Simulation summary

Calculations on the band of the C-H stretch of CH2 bonded to two C (the highest in wavenumber of 3 such; 2 modes per cell) at the reacting site after the step Ru(EtCp)2 → C14H17Ru* + H* (Ru(EtCp)2 dissociates at a C-H bond of an ethyl's CH3) on Ir(111), with a quarter layer of O in fcc hollows (2×2) (1.0 nm² cell) with DFT-PBEsol (remark: such values missed their lab check in r2SCAN+rVV10; the product may have lower forms) yield a harmonic wavenumber (intensity-weighted mean) of 2939 cm-1.

Calculations on a Cl atom (bonded to 2 Al of the surface) of reacted TaCl5 (split into Cl4Ta (on Al and N) and Cl (on Al)) on AlN(10-10) (clean surface) (coverage 1.08 per nm²) with PBEsol ΔSCF on r2SCAN+rVV10 geometries (remark: its lab check passed, but had no case like this; other products may be lower) yield a core-level Cl 2p3/2 binding energy (from the vacuum level of the adsorbate-free surface, calibrated to one measured line) of 203.63 eV.

With optB88-vdW//rev-vdW-DF2, we obtain for CCHCC* → CHCC* + C* on θ-CuAl2(101) (Al/Cu termination) (remark: not checked against measurements; the surface itself rearranges) a reaction energy (each species adsorbed separately) of -0.10 eV.

Calculations on the etch step (*Ge)SiH2F + HCl(g) → *GeH + SiH2ClF(g) (HCl breaking the last Si-Ge back bond) on Ge(111) surface with each topmost Ge atom bonded to one H atom (1.25 nm² cell) with r2SCAN+rVV10 (remark: its k-points omit Γ, so the gap may be too wide) yield a highest occupied level of the slab (before the step, relative to vacuum) of -4.78 eV, a lowest unoccupied level of the slab (before the step, relative to vacuum) of -3.30 eV and a highest occupied level of the slab (after the step, with any gaseous product gone, relative to vacuum) of -4.69 eV.

With HSE06-D3(BJ)//r2SCAN+rVV10, we obtain for the reaction H* + H* → H2(g) (recombinative desorption) at two bonded surface atoms (Ga-H and N-H) on otherwise adsorbate-free GaAs(110) surface (1.35 nm² cell) (remark: r2SCAN+rVV10 missed its lab check on barriers) an activation barrier of 2.03 eV and a reverse barrier (from the adsorbed products) of 0.88 eV.

Calculations on the manganese-indium pair (Mn(Ga)–In(Ga)) in gallium nitride (charge +2, spin 1, about C1 symmetry, nucleus: N with 1 Mn at 1.82 Å and 3 Ga at 2.04 Å, 1.82 Å from the atom with the most spin, mean of 2 alike) with DD-PBE0 on HSE06 geometries yield an isotropic ¹⁴N hyperfine coupling a of -2.41 MHz, an axial ¹⁴N hyperfine coupling b (A∥ = a + 2b) of -2.05 MHz, a quadrupole coupling eQVzz/h of ¹⁴N of 1.18 MHz and a net spin on the atom (in its Voronoi cell) of -0.039 electrons.

With r2SCAN on HSE06 geometries, we obtain for the nitrogen-calcium pair (N(O)–Ca(Al)) in sapphire (alumina) (charge +1, spin 1/2, about C1 symmetry, nucleus: Al with 6 O at 1.83 to 2.01 Å, 2.63 Å from the atom with the most spin) (remark: this charge is never the stable one) a quadrupole coupling eQVzz/h of ²⁷Al of 1.65 MHz and a net spin on the atom (in its Voronoi cell) of 0.005 electrons.

With r2SCAN+rVV10 with HSE06 band edges, we obtain for Pb on Al's site in Al4Sb3As [P-43m] (an ordered alloy) (remark: such peaks were too low in GaN; this method missed its lab check on levels) an emission peak if radiative (hole capture at charge 0) of 0.86 eV.